Computed values

Task: estimate the DD-PBE0 on HSE06 geometries result for the V_Si–B_Ge complex in zincblende Si₀.₅Ge₀.₅ (an ordered alloy, charge 0, spin 1/2, about Cs symmetry, nucleus: Ge with 3 Si at 2.39 to 2.40 Å, with the most spin) (remark: the isotropic part lacks core polarization).
Answer: ⁷³Ge Fermi contact hyperfine interaction -131 MHz and ⁷³Ge dipolar hyperfine constant T (A∥ = a_iso + 2T) -17.8 MHz

Task: estimate the DD-PBE0 on HSE06 geometries result for the Oᵢ–V_Ge complex in α-Ge (at the measured lattice, charge -1, spin 1/2, about Cs symmetry, nucleus: Ge with 4 Ge at 2.45 to 2.49 Å, 7.51 Å from the atom with the most spin) (remark: probably depends on the cell's size; sensitive to the k-mesh; the isotropic part lacks core polarization).
Answer: ⁷³Ge Fermi contact hyperfine interaction -14.6 MHz and ⁷³Ge dipolar hyperfine constant T (A∥ = a_iso + 2T) -0.93 MHz

Q: What does DD-PBE0 on HSE06 geometries give for the N_O defect in tetragonal GeO₂ (charge 0, spin 1/2, about C2v symmetry, nucleus: Ge with 5 O at 1.88 to 1.89 Å and 1 N at 1.93 Å, 1.93 Å from the atom with the most spin) (remark: the isotropic part lacks core polarization)?
A: The ⁷³Ge Fermi contact hyperfine interaction is 15.0 MHz and the ⁷³Ge dipolar hyperfine constant T (A∥ = a_iso + 2T) is 0.45 MHz.